First-principles data

chalcopyrite InAlAs2, indium vacancy defect (Vac_In) / HSE06 (remark: further charges may be stable) / transition level above valence band (+1/-1): 0.80 eV / transition level below conduction band (+1/-1): 0.84 eV / transition level above valence band (-1/-2): 0.80 eV / transition level below conduction band (-1/-2): 0.83 eV / transition level above valence band (-2/-3): 1.18 eV / transition level below conduction band (-2/-3): 0.46 eV
Ba2InNbO6 (Fm-3m), Tb on In's site, in the growth that favours it most / r2SCAN with HSE06 band edges (remark: further charges may be stable) / formation energy with Fermi level at valence band top (charge 0): 0.25 eV / formation energy with Fermi level at valence band top (charge -2): 10.56 eV